Calculated properties

## Ir (space group #225), substitutional-interstitial Al-H pair (Al on the Ir site), supercell with 108 lattice sites
RPBE on rescaled r2SCAN geometries results
remark: not checked against measurements; only an order of magnitude, with no vibrational entropy
log10 of the equilibrium association constant K = [XY]/([X][Y]) in dilute solution at 100 °C (pair and free-solute concentrations per host atom): 2.0
log10 of the equilibrium association constant K = [XY]/([X][Y]) in dilute solution at 400 °C (pair and free-solute concentrations per host atom): 1.8

## Cu (space group Fm-3m), Ag-F pair (Ag on Cu's site and F on Cu's site), 108-site supercell
DFT (r2SCAN) results
remark: not checked against measurements; only an order of magnitude, with no vibrational entropy
log10 of the equilibrium association constant K = [XY]/([X][Y]) in dilute solution at 100 °C (pair and free-solute concentrations per host atom): 2.8
log10 of the equilibrium association constant K = [XY]/([X][Y]) in dilute solution at 400 °C (pair and free-solute concentrations per host atom): 1.6

## Al (space group #225), substitutional-interstitial Mn-H pair (Mn on the Al site), supercell with 108 lattice sites
RPBE on rescaled r2SCAN geometries results
remark: not checked against measurements; takes r2SCAN's k-mesh correction, which is too large for this functional; the functionals find different magnetic states; may not be converged with the k-mesh; only an order of magnitude, with no vibrational entropy
log10 of the equilibrium association constant K = [XY]/([X][Y]) in dilute solution at 100 °C (pair and free-solute concentrations per host atom): 2.2
log10 of the equilibrium association constant K = [XY]/([X][Y]) in dilute solution at 400 °C (pair and free-solute concentrations per host atom): 1.7

## CuAl2 (space group #140), substitutional-interstitial Ti-C pair (Ti on the Al site), structure: θ phase, supercell size: 96 sites
DFT (r2SCAN) results
remark: not checked against measurements; the interaction reaches far, so further shells and periodic images may matter; may not be converged with the k-mesh; only an order of magnitude, with no vibrational entropy
log10 of the equilibrium association constant K = [XY]/([X][Y]) in dilute solution at 100 °C (pair and free-solute concentrations per host atom): 2.9
log10 of the equilibrium association constant K = [XY]/([X][Y]) in dilute solution at 400 °C (pair and free-solute concentrations per host atom): 2.2